Calculated properties

Crystal  Symmetry  Method  Cell length a [Å]  Lattice constant b [Å]  Lattice parameter c [Å]  D_calc [g/cm3]  Average nearest-neighbor distance [Å]
orthorhombic AlB6N7  No. 42  PBE+D3(BJ)  6.459  18.31  4.461  2.391  1.466